Calculated properties

compound, method, remark, result
Cmce LaOS(110) on R-3m Ge4As2Te7(0001), r²SCAN+rVV10, -, ideal work of separation 0.398 J/m^2; shortest film–substrate distance 3.12 Å; interfacial dipole -0.710 eV
I-42m V3S(110) on Fm-3m Cu(111), r²SCAN+rVV10, -, ideal work of separation 3.12 J/m^2; shortest film–substrate distance 2.51 Å; Φ(V3S) − Φ(Cu) -0.860 eV
"hexagonal WB2 (0001) grown on cubic TiN (100), coincidence cell 2", r²SCAN+rVV10, -, ideal work of separation 2.94 J/m^2; shortest film–substrate distance 2.25 Å; Φ(WB2) − Φ(TiN) 2.06 eV
D8m W5Si3 (100) grown on cubic TiW (100) [bcc (100)], r²SCAN+rVV10, -, ideal work of separation 4.18 J/m^2; shortest film–substrate distance 2.43 Å; Φ(W5Si3) − Φ(TiW) 0.554 eV
monoclinic SrBi2O4 (100) grown on tetragonal ZnGeP2 (110), r²SCAN+rVV10, -, ideal work of separation 0.442 J/m^2; shortest film–substrate distance 1.82 Å; interfacial dipole -1.60 eV
"Pnma SrZnO2(100) on P-3m1 La2O3(0001), fit 2", r²SCAN+rVV10, -, ideal work of separation 0.791 J/m^2; shortest film–substrate distance 2.04 Å; interfacial dipole 0.0826 eV
trigonal TiS2 (0001) grown on quartz-type AlAsO4 (0001), r²SCAN+rVV10, -, ideal work of separation 0.282 J/m^2; shortest film–substrate distance 2.66 Å; interfacial dipole -0.415 eV
ε-GaSe (0001) grown on tetragonal SnO2 (100), r²SCAN+rVV10, -, ideal work of separation 0.325 J/m^2; shortest film–substrate distance 3.09 Å; interfacial dipole -0.822 eV
"rhombohedral Ca2PI (0001) grown on cubic Cs2SnCl6 (110), coincidence cell 2", r²SCAN+rVV10, -, ideal work of separation 0.110 J/m^2; shortest film–substrate distance 3.42 Å; interfacial dipole -0.233 eV
hexagonal AlN (11-20) grown on cubic SiGe (110), r²SCAN+rVV10, -, ideal work of separation 1.93 J/m^2; shortest film–substrate distance 1.79 Å; interfacial dipole -1.22 eV
hexagonal Tm (10-11) grown on orthorhombic TiSi (001), r²SCAN+rVV10, -, ideal work of separation 3.01 J/m^2; shortest film–substrate distance 2.76 Å; Φ(Tm) − Φ(TiSi) -0.715 eV
α-Li2O (111) grown on hexagonal AlN (11-20), r²SCAN+rVV10, -, ideal work of separation 1.48 J/m^2; shortest film–substrate distance 1.80 Å; interfacial dipole -2.80 eV
cubic Fe (100) grown on cubic HfC (100), r²SCAN+rVV10, -, ideal work of separation 2.47 J/m^2; shortest film–substrate distance 2.04 Å; Φ(Fe) − Φ(HfC) -0.428 eV
"tetragonal Si3Ge (110) [diamond structure (100)] grown on orthorhombic Sr2Sn (001), coincidence cell 2", r²SCAN+rVV10, -, ideal work of separation 1.41 J/m^2; shortest film–substrate distance 2.55 Å; interfacial dipole 2.09 eV
"cubic PbTe (110) grown on cubic Na2S (110), coincidence cell 2", r²SCAN+rVV10, -, ideal work of separation 0.747 J/m^2; shortest film–substrate distance 2.83 Å; interfacial dipole 1.11 eV
P2/c NiWO4(120) on Pnna GeAsSe(001), r²SCAN+rVV10, -, ideal work of separation 0.378 J/m^2; shortest film–substrate distance 2.68 Å; interfacial dipole 0.913 eV
I4/mcm Mo5Si3(110) on F-43m GaSb(110), r²SCAN+rVV10, this method failed a lab check: work of separation, ideal work of separation 2.31 J/m^2
P63/mmc Hf3Al3C5(0001) on P63/mmc PtSb(10-10), r²SCAN+rVV10, -, ideal work of separation 2.28 J/m^2; shortest film–substrate distance 2.49 Å; Φ(Hf3Al3C5) − Φ(PtSb) -0.955 eV
Mo(110) on ZnGa2O4(001) (spinel structure), r²SCAN+rVV10, this method failed a lab check: a work of adhesion's change between two substrates, ideal work of separation 1.63 J/m^2; adhesion work (no more than twice the surface energy of the metal) 1.63 J/m^2; equilibrium wetting angle θeq 121 deg
"orthorhombic YCuS2 (100) grown on SnSe (111) (Cmcm), coincidence cell 2", r²SCAN+rVV10, -, ideal work of separation 0.527 J/m^2; shortest film–substrate distance 2.74 Å; interfacial dipole 0.464 eV
"rhombohedral KNdS2 (10-14) grown on tetragonal BaTiO3 (110), coincidence cell 2", r²SCAN+rVV10, -, ideal work of separation 0.785 J/m^2; shortest film–substrate distance 2.34 Å; interfacial dipole 0.173 eV
film of Sr (001) on Al-terminated Ti3AlC2 (0001), r²SCAN+rVV10, -, ideal work of separation 1.17 J/m^2; adhesion work (no more than twice the surface energy of the metal) 0.837 J/m^2; equilibrium wetting angle θeq 0 deg; equilibrium interfacial distance d0 2.70 Å
CsCl-type VTc (100) grown on monoclinic As2Te3 (001), r²SCAN+rVV10, this method failed a lab check: work of separation, ideal work of separation 3.51 J/m^2
film of Fe (110) on TaC (001), r²SCAN+rVV10, -, ideal work of separation 3.40 J/m^2; adhesion work (no more than twice the surface energy of the metal) 3.40 J/m^2; equilibrium wetting angle θeq 78.7 deg; equilibrium interfacial distance d0 2.04 Å
tetragonal CsN3 (112) grown on TiO2 (100) (P42/mnm), r²SCAN+rVV10, -, ideal work of separation 0.653 J/m^2; shortest film–substrate distance 2.23 Å; interfacial dipole -2.47 eV
"orthorhombic MgB4 (101) grown on cubic InP (110), coincidence cell 3", r²SCAN+rVV10, -, ideal work of separation 1.57 J/m^2; shortest film–substrate distance 1.95 Å; interfacial dipole -1.46 eV
cubic ZrRh3 (110) grown on α-Ga (001), r²SCAN+rVV10, -, ideal work of separation 4.35 J/m^2; shortest film–substrate distance 2.41 Å; Φ(ZrRh3) − Φ(Ga) 0.253 eV
P63/mmc AuSn(10-11) on P4/nmm TaMoN(001), r²SCAN+rVV10, -, ideal work of separation 1.68 J/m^2; shortest film–substrate distance 2.90 Å; Φ(AuSn) − Φ(TaMoN) 1.62 eV
Pb(111) on C-ended W2C(110) (ζ-Fe2N structure), r²SCAN+rVV10, -, ideal work of separation 1.48 J/m^2; adhesion work (no more than twice the surface energy of the metal) 0.931 J/m^2; equilibrium wetting angle θeq 0 deg; equilibrium interfacial distance d0 2.28 Å
CrSi2-type TaGe2 (10-10) grown on CsCl-type HoRh (110), r²SCAN+rVV10, -, ideal work of separation 3.28 J/m^2; shortest film–substrate distance 2.43 Å; Φ(TaGe2) − Φ(HoRh) 0.240 eV
Im-3m Nb(110) on Cmcm BaZnOS(010), r²SCAN+rVV10, this method failed a lab check: work of separation, ideal work of separation 1.57 J/m^2
hexagonal Be (0001) grown on orthorhombic Ag2SO4 (001), r²SCAN+rVV10, this method failed a lab check: work of separation, ideal work of separation 1.38 J/m^2